DFT results

- TiF3 (titanium trifluoride) (space group Pm-3m, No. 221): r2SCAN meta-GGA density of electronic states g(E) within roughly 0.2 eV on either side of the Fermi level 0.573 states/eV per atom, mean Fermi velocity ⟨v_F⟩ 2.501 10⁵ m/s, spin polarization ratio near the Fermi energy 100 %, VRH shear modulus G 39.19 GPa, isotropic Young's modulus in the Voigt–Reuss–Hill (VRH) scheme 105.4 GPa, C11 279.1 GPa
- SrO3 (space group P-42_1m, No. 113): HSE06 hybrid DFT ΔE_f -1.3 eV per atom
- Bi3CuSiSe7 (space group P6_3, No. 173): WC calculated smallest valence-to-conduction band gap at the same k-point 1.083 eV
- ZrNbSiGe (space group Pmmm, No. 47), under biaxial strain of +1% in the (100) plane, other dimensions fixed: r2SCAN meta-GGA mean distance to the closest neighbouring atom 2.696 Å, shortest Si nearest-neighbour distance 2.696 Å, distance from silicon to the furthest atom in its first coordination sphere 2.696 Å
- Co4RhNiAl6 (space group Imm2, No. 44), ε_[001] = -1%, uniaxial: r2SCAN meta-GGA density of electronic states g(E) within roughly 0.4 eV on either side of the Fermi level 0.350 states/eV per atom, spin polarization ratio near the Fermi energy 38.57 %, maximum spin magnetic moment on a single atom 0.755 Bohr magnetons
- MoCo3Si5 (space group P3m1, No. 156): PET-OMat-S (machine-learned potential) VRH shear modulus G 77.95 GPa, isotropic Young's modulus in the Voigt–Reuss–Hill (VRH) scheme 201.1 GPa, C11 258.7 GPa, C12 99.05 GPa, C13 112.8 GPa, C33 267.4 GPa
- Ba2ScBiO6 (space group R-3, No. 148), fixed Pb2ScBiO6 cell: r2SCAN meta-GGA conduction-band effective mass 0.53 m0
- HfVS3Te (space group P3m1, No. 156), under biaxial strain of -3% in the (0001) plane: DFT (PBEsol) density of electronic states g(E) within roughly 0.2 eV on either side of the Fermi level 0.519 states/eV per atom, spin polarization ratio near the Fermi energy 43.14 %, maximum spin magnetic moment on a single atom 1.024 Bohr magnetons